amorphous InGaZnO4 of low density (5.24 g/cm³), O atom (bonded to 2 In, 1 Ga and 1 Zn; 2.84 Å from the defect) at an O vacancy holding two H (charge 0; as two H on metals; the missing O was bonded to 2 Ga and 1 Zn; nearest metals Ga at 1.9 Å, Zn at 2.1 Å, Ga at 2.2 Å, In at 3.4 Å and Ga at 3.7 Å)
functional: HSE06 on r2SCAN geometries
remark: such values missed their lab check; a learned potential made the glass
quadrupole coupling C_Q of ¹⁷O: -1.85 MHz